First-principles data

Q: What does LDA (VWN) give for the (11-20) surface of trigonal Cu2Pt [P-3m1] (5.4 Å film) (remark: doubtful: it includes the strain energy of another functional's geometry)?
A: The specific surface energy is 2.25 J/m^2.

Task: estimate the rigid-ion Morse (force field) result for monoclinic Mg2O8Sn3 [C2/m].
Answer: average volume per atom 12.5 Å3/atom